First-principles data

## rock-salt PbSe, point defect Zn_Pb
DFT-HSE06 results
r_min(Zn–Se), charge state q = 0: 2.53 angstrom
Zn displacement from the ideal lattice site, charge state 0: 0.65 angstrom